Simulation summary

We ran r²SCAN on a neutral Bi interstitial in tetragonal Ba4BiSe2 (space group I4_1/amd) (28 atoms per supercell) and found that its electronic DOS in a window of about ±0.4 eV centered on the Fermi energy is 0.451 states/eV per atom.
When a neutral Ag-on-K antisite in K2AgVCl6 (space group P-3m1) (30-atom cell) is calculated with PBEsol, the electronic DOS in a window of about ±0.4 eV centered on the Fermi energy is 0.409 states/eV per atom, the spin polarisation near the Fermi level is 99.64 %, the total spin moment per cell is 6 μ_B and the maximum spin magnetic moment on a single atom is 1.795 μ_B.